According to HSE06, Cu2ZnTiS4 (I-4, #82) has a C33 of 97.75 GPa, a C44 of 30.25 GPa, a Hill-averaged Poisson ratio of 0.357, a polycrystalline longitudinal sound velocity of 5.179 km s⁻¹, a polycrystalline transverse sound velocity of 2.440 km s⁻¹ and a Debye characteristic temperature from elastic data of 305.0 K. According to LDA, ordered Ba0.75Sr0.25O (Cmmm, #65) has a calculated min. direct gap of 1.748 eV. According to HSE06, K3AuS2 (R32, #155) has a calculated min. direct gap of 2.616 eV and a directionally averaged hole effective mass (harmonic mean) of 2.238 m0. At the HSE06 level, Ba2SrHgO4 (P2/m, #10) shows a calculated E_gap of 2.5 eV. According to r²SCAN, RuPt3GeSi3 (R3, #146) has a DOS near EF (about ±0.2 eV) of 0.360 states/eV per atom. According to BEEF-vdW, Ti7Ni6 (R-3m) has a DOS near EF (about ±0.4 eV) of 1.254 states/eV per atom. According to HSE06, perovskite SrBiO3 ((010) plane strained biaxially by +3%) has a calculated E_gap of 1.2 eV. At the PBEsol level, Sc2Pd3ZnSi4 (P-4m2, #115) shows a calculated density of 6.211 g/cm3, a nearest-neighbor distance averaged over all atoms of 2.487 angstrom, a lattice constant a of 3.788 angstrom, a lattice constant c of 10.94 angstrom and an average distance from the Sc site to its 16 nearest neighbors of 3.130 angstrom. At the PBEsol level, Al4MnPd5 (P4/mmm, #123) (remark: not the ground state) shows an incompressibility of 167 GPa. According to PET-MAD-S 1.6 (machine-learned potential), Ni9BiSb2O3 (P-3m1, #164) has an average volume per atom of 12 A^3/atom. According to r²SCAN, U2CoPtPb (Pmc2_1, #26) (remark: doubtful) has a magnetic moment per atom of 0.8 μ_B/atom. At the r²SCAN level, Ca3YNP2 (Immm, #71) shows a calculated density of 3.036 g/cm3, a nearest-neighbor distance averaged over all atoms of 2.535 angstrom, a lattice constant a of 4.564 angstrom, a lattice constant b of 4.596 angstrom, a lattice constant c of 14.87 angstrom and an average distance from the Y site to its 2 nearest neighbors of 2.298 angstrom.